First-principles data

With ωB97M-V//r²SCAN+rVV10, we obtain for the reaction Al* + TMEDA(g) → Al(TMEDA)* (TMEDA = tetramethylethylenediamine) at a top Al atom (originally bonded to 3 F and 3 O) on fluorinated α-phase Al<sub>2</sub>O<sub>3</sub>(0001) with 10.2 F per square nanometre (in a rebuilt form of the surface, 1.37 nm² cell) (remark: not checked against measurements; the starting site has a lower form; the surface has many rebuilt forms, and lower ones may exist) a reaction energy of the ligand's uptake of -2.68 eV.